Calculated properties

TaNbCo4 in P-3m1; PET-OMat-S (machine-learned potential); lowest optical phonon at the zone centre (negative if imaginary) 45.00 cm⁻¹